SiO2(101) (α-cristobalite, 4.9 single silanols/nm²), band of the O-H stretch of OH bonded to Si (one mode per cell) at the reacting site before the step Mg-O-H* + HfCl4 → Mg-O-HfCl3* + HCl (earlier: MgCp2 binds at O-H and loses Cp as CpH, then H2O replaces the grafted group's Cp with OH, releasing CpH), supercell cross-section 1.6 nm² by rev-vdW-DF2 (remark: not checked against measurements; other bonds also changed, which the equation doesn't show) -> I_IR per cell (E ⊥ surface) 3.3 km/mol